Computed values

## TiPd5 (Cmmm)
DFT (PBEsol) results
elastic Debye temperature: 364.2 K

## ZnSiN2 (R3m), at 10 GPa
hybrid DFT (HSE06) results
calculated band gap: 2.2 eV

## Mo3TaW2 (#99), on the lattice of Ti2TaMo3
DFT (r2SCAN) results
resistivity times mean free path, ρλ (along c): 9.247 10⁻¹⁶ Ω m²

## Al2IrRu2Ti (#65)
BEEF-vdW results
formation energy: -0.9 eV per atom

## ZnMnLa6N2 (#139), +2.4% biaxial strain in the (110) plane
vdW-DF2 results
density of states within about 0.2 eV of the Fermi level: 1.020 states/eV per atom
spin polarisation near the Fermi level: -7.95 %
largest spin moment on one atom: 3.820 μB

## Ba2AuSb (Fm-3m)
DFT (r2SCAN) results
lattice constant a: 8.268 Å
density: 6.973 g/cm³
mean distance to the nearest neighbour: 3.580 Å

## Co2CrTe4 (P-42m)
rVV10+SOC results
remark: not the ground state
density of states within about 0.2 eV of the Fermi level: 0.835 states/eV per atom
largest spin moment on one atom: 0.836 μB
largest orbital moment on one atom, in size: 0.078 μB

## AlAuIn2Sb2P2 (#1)
LC-ωPBE results
calculated band gap: 5.1 eV

## Pd2AgZn (Fm-3m), at 8 GPa
DFT (PBEsol) results
volume: 14 Å³ per atom

## SnPbSeTe (#160)
DFT (r2SCAN) results
remark: without LO-TO splitting
highest zone-center phonon: 123 cm⁻¹

## Sc6Co2Ni3Pt (I4mm)
DFT (PBEsol) results
bulk modulus: 127 GPa

## Ba3P2Se8 (#166)
MN12-SX results
calculated smallest direct gap: 1.675 eV

## MoFr2OI5 (#107), -4.5% uniaxial strain along [110], other dimensions held
DFT (r2SCAN) results
remark: not the ground state
largest spin moment on one atom: 0.461 μB
energy relative to the unstrained cell: 4.078 meV/atom
uniaxial stress, positive in tension: -0.685 GPa

## BeTe (F-43m), +1.5% uniaxial strain along [001], other dimensions held
DFT-LDA results
calculated smallest direct gap: 3.448 eV
measured: unstrained BeTe (F-43m): smallest direct gap = 4.1 eV (298 K)

## HgAg2Cl2Br2 (#5)
GFN1-xTB (tight binding) results
remark: doubtful: it relaxed to a cell whose proportions differ from the given one's by over 8%
calculated smallest direct gap: 3.035 eV

## Zn2MgS2Te (#156)
DFT (r2SCAN) results
lattice constant a: 4.056 Å
lattice constant c: 9.889 Å
density: 4.087 g/cm³
mean distance to the nearest neighbour: 2.425 Å